First-principles data

a-InGaZnO4 (low density, 5.53 g/cc), H atom (neighbours Zn at 1.69 Å (which has 4 O), In at 2.43 Å (4 O); nearest O at 2.27 and 2.60 Å) with the most spin in its sphere at interstitial H (charge 0; as H on metal; nearest metals Zn at 1.7 Å, In at 2.4 Å, Zn at 2.7 Å, Zn at 3.0 Å and Zn at 3.8 Å) by HSE06 on r2SCAN geometries (remark: a learned potential made the glass; the structure isn't a minimum in HSE06; this form is never the stable one in HSE06) => ¹H isotropic hyperfine coupling constant 928 MHz, weakest principal hyperfine coupling to the hydrogen-1 nucleus 925 MHz, second-strongest principal hyperfine coupling to the hydrogen-1 nucleus 929 MHz, largest-magnitude principal value of the ¹H hyperfine tensor 931 MHz